- gas-phase dissociative electron attachment e⁻ + cod → C8H11 (SMILES [CH]1/C=C\CC/C=C\C1) + H⁻, parent molecule: 1,5-cyclooctadiene: CCSD(T)//ωB97X-D3(BJ) (remark: not checked against measurements) thermochemical threshold at 0 K 2.92 eV